Calculated properties

## sodium lithium iron nitride Na2LiFeN2 (Ibam)
r²SCAN+rVV10 results
Fermi-level density of states: 0.31 per eV per atom

## calcium palladium phosphide Ca5Pd6P6 (Pmma)
r2SCAN meta-GGA results
Fermi-level density of states: 0.34 per eV per atom

## Mg6ZnIn (P-6m2)
r2SCAN meta-GGA results
Fermi-level density of states: 0.33 per eV per atom

## Hf-Mn-Ga compound Hf2MnGa6 (C2/m)
r2SCAN meta-GGA results
Fermi-level density of states: 0.34 per eV per atom

## Sc-Ir-Pt-Ga compound Sc2IrPtGa4 (Amm2)
r2SCAN meta-GGA results
Fermi-level density of states: 0.49 per eV per atom

## Hf-Mn compound Hf4Mn (I4/m)
r2SCAN meta-GGA results
Fermi-level density of states: 0.81 per eV per atom

## barium indium nitride Ba9In3N2 (P6_3/mmc)
r2SCAN meta-GGA results
Fermi-level density of states: 0.64 per eV per atom

## Ba-Rh-In compound BaRhIn (P2_1/c)
r2SCAN meta-GGA results
Fermi-level density of states: 0.50 per eV per atom

## Sr-Cu-Al compound SrCu9Al4 (I4/mcm)
r2SCAN meta-GGA results
Fermi-level density of states: 0.41 per eV per atom

## La12InGe5 (Immm)
r2SCAN meta-GGA results
Fermi-level density of states: 0.83 per eV per atom

## Y-Sc-Mg compound YSc5Mg6 (Immm)
r2SCAN meta-GGA results
Fermi-level density of states: 1.16 per eV per atom

## La-Au compound La5Au3 (P6_3/mcm)
r2SCAN meta-GGA results
Fermi-level density of states: 0.96 per eV per atom